According to DFT-HSE06, N on O's site near the interface of amorphous HfO2 on amorphous InGaZn4O7 (1.9 Å into the amorphous InGaZn4O7 from interface 2, at a site bonded to 1 Ga + 1 In + 2 Zn) (remark: one site in one model; a metastable level; includes a wider rearrangement of the stack; not converged with the cell's size; this method missed its lab check) has a trap energy E_T − E_V for the +2/+1 transition, with respect to the a-InGaZn4O7 valence band of 1.44 eV, a trap depth below the conduction band of amorphous InGaZn4O7, +2/+1 transition of 1.04 eV, a trap energy E_T − E_V for the +2/+1 transition, with respect to the a-HfO2 valence band of 1.46 eV, a trap depth below the conduction band of amorphous HfO2, +2/+1 transition of 4.09 eV, a trap energy E_T − E_V for the +1/0 transition, with respect to the a-InGaZn4O7 valence band of 1.02 eV and a trap depth below the conduction band of amorphous InGaZn4O7, +1/0 transition of 1.45 eV.
At the TASK level, N_O near the a-Al2O3/a-InGaZn4O7 interface (2.3 Å into the amorphous Al2O3 from interface 1, at a site bonded to 4 Al) (remark: one site in one model; a metastable level in HSE06; the glass itself may hold the carrier; the same calculation in HSE06 missed its lab check) shows a trap energy E_T − E_V for the +1/0 transition, with respect to the a-InGaZn4O7 valence band of 0.70 eV.